fluorinated monoclinic HfO2(-111), with 18.3 F per nm², surface Hf atom (bonded to 3 F and 4 O, and to O of the adsorbate; 2.7 Å below the adsorbate-free surface's top heavy atom) beside adsorbed atomic O, coverage 0.76 per nm²
functional: r²SCAN ΔSCF on r²SCAN+rVV10 geometries
remark: its lab check passed, but had no case like this; the surface is metastable, as it has a lower form; a bond of the surface opens; less sure for a transition metal in a compound
XPS chemical shift of Hf 4f7/2 from the substrate component: 0.82 eV
Hf 4f7/2 BE shift from the substrate line (initial-state part only): 0.61 eV
Hf 4f7/2 XPS shift due to final-state effects, measured from the substrate's own peak: 0.21 eV